DFT results

Neutral H_i in Nb2Cr2CN in P21/m, no. 11 (24-atom simulation cell, with respect to the elemental phases) was studied in MACE-MPA-0 (machine-learned potential), where its E_f equals -0.1 eV.

Within PET-OMat-S+D3(BJ) (machine-learned potential), neutral V_N (site 3 of 4) in GeSi2N4 in P21/m, no. 11 (28-atom simulation cell, with respect to the elemental phases) is found to have an E_f of 4.3 eV.

Neutral V_Nb in TaNbC2 in R-3m, no. 166 (32-atom simulation cell, with respect to the elemental phases) was studied in PET-OMat-S (machine-learned potential), where its E_f equals 3.9 eV.

Neutral Y_Nb in YNbB4 in Pmmm, no. 47 (24-atom simulation cell, with respect to the elemental phases) was studied in GGA-PBE (remark: doubtful: it includes the strain energy of another functional's geometry), where its E_f equals 1.1 eV.